Compound, Symmetry, Method, Result
CoPtF6, R-3, DFT-r2SCAN, formation energy -1.8 eV/atom
Ta3CoB4, Immm, DFT-PBE, volume 11 Å^3/atom
orthorhombic BeCaO2, "Pna2_1, #33", DFT-r2SCAN, ρ 3.10 g/cm^3; formation energy ΔEcp relative to the most competing phases 172 meV per atom; cohesion energy 5.82 eV/atom
tetragonal Yb3La3Sb4, "P4/nmm, #129", DFT-r2SCAN, ρ 7.29 g/cm^3; cohesion energy 4.05 eV/atom; density of states at the Fermi level 0.588 per eV per atom